First-principles data

Formula  System  Theory  Remark  Vacuum level difference between the polar faces (positive minus negative) [eV]
slab model of the orthorhombic Pca21 Hf0.5Zr0.5O2 (111) surface (free-standing, 4 cation layers)  polarization along the c axis, alternating Hf/Zr layers, per 45 Å² surface cell: 4 adsorbed H2O per side, 1 H⁺ moved from the positive to the negative side  PBEsol on r²SCAN+rVV10 geometries  not checked against measurements; some molecules are loosely bound and turn easily; sensitive to the arrangement of H  0.58